Simulation summary

* LaMgBePN₄ (No. 1): r2SCAN+U, at the ground state's structure estimated depth of the Ce³⁺ 5d level below the conduction band edge 0.33 eV
* Ba₃InO (No. 74): r²SCAN formation energy from the elements -1.40 eV/atom
* SrPtO₃ (No. 63): r²SCAN shear modulus G 77 GPa, Young's modulus 200 GPa
* LiMg₄CoF₁₂ (No. 11): r²SCAN crystal density 3.43 g/cm^3, formation energy ΔEcp relative to the most competing phases 17 meV per atom, atomisation energy per atom 4.70 eV/atom